DFT results

TiW2Te6 (P-6m2) by PBEsol+DMFT → largest paramagnetic-state d-shell local moment at long times 0.099 μ_B, maximum short-time (τ = 0) d-shell moment 1.558 μ_B, ratio of the quasiparticle effective mass to the band mass 1.112